Computed values

hexagonal ReB<sub>2</sub> (uniaxial strain ∥ [1-100]: -1%) was studied in r2SCAN (remark: without LO-TO splitting), where its highest phonon wavenumber at q = 0 (without LO–TO splitting) equals 803 cm^-1.